Computed values

TaV2C in Cmcm, no. 63 | r2SCAN | bulk modulus 270 GPa
CrSn2V3(PO4)6 in P1, no. 1 | r²SCAN+U | bulk modulus 55 GPa
SrMgCu4 in F-43m | r2SCAN | bulk modulus 74 GPa
La3Mg3AuIn2 in P-62m, no. 189 | r2SCAN | bulk modulus 51 GPa
Tb2CdGe2 in P4/mbm | r2SCAN | bulk modulus 82 GPa
ScPt2Ge in Cmcm | r2SCAN | bulk modulus 171 GPa
Ca2AuZn in P2_1/m, no. 11 | r2SCAN | bulk modulus 43 GPa
LaMgCu in C2/m, no. 12 | r2SCAN | bulk modulus 46 GPa